DFT results

## Ca5PdAu4, (110) film, about 8 Å thick, with Ag for the outermost Au
HSEsol results
work function φ: 3.0 eV

## YCo2Si2(100) slab (I4/mmm, no. 139), 9.6 Å film
HISS results
work function φ: 4.2 eV